Computed values

According to r2SCAN on r2SCAN+rVV10 geometries, a free-standing HfO$_{2}$ slab (parent phase: monoclinic P21/c, orientation: (011), cation layers: 8) (NH$_{3}$ coverage of 1 per 37 Å² on each side) (remark: not checked against measurements) has a specific surface energy (mean of both faces, relative to the crystal and free NH3 at 0 K) of 0.97 J/m2, an energy above the monoclinic bulk (space group P21/c), with NH$_{3}$ referenced to the free molecule at 0 K of 283.5 meV per cation and an E$_{ads}$ per NH$_{3}$ on the clean slab (negative if exothermic) of -1.808 eV.
At the LDA on r2SCAN+rVV10 geometries level, a free-standing (111) film of 3 cation layers cut from polar orthorhombic (Pca21) Hf0.5Zr0.5O2 (polar axis c, Hf and Zr in alternate planes, with 4 H2O taken up on each face and 1 × (H⁺ taken off on the positive face and H⁺ added on the negative face) per 45 Å² cell) (remark: not checked against measurements) shows a specific surface energy (mean of both faces, relative to the crystal and free H2O at 0 K) of -0.72 J/m2, an energy above the monoclinic bulk (space group P21/c), with H$_{2}$O referenced to the free molecule at 0 K of -296.9 meV per cation, an energy of the parent bulk crystal relative to the bulk monoclinic (P21/c) phase of 43.3 meV per cation and a reaction energy per cell of the bare film taking up H$_{2}$O (negative when exothermic) of -12.676 eV.
According to one-shot HSE06 on r2SCAN+rVV10 orbitals and geometries, a free-standing ZrO$_{2}$ slab (parent phase: monoclinic P21/c, orientation: (111), cation layers: 5) (NH$_{3}$ coverage of 3 per 49 Å² on each side) (remark: not checked against measurements) has a specific surface energy (mean of both faces, relative to the crystal and free NH3 at 0 K) of 0.45 J/m2, an energy above the monoclinic bulk (space group P21/c), with NH$_{3}$ referenced to the free molecule at 0 K of 140.1 meV per cation and an E$_{ads}$ per NH$_{3}$ on the clean slab (negative if exothermic) of -0.810 eV.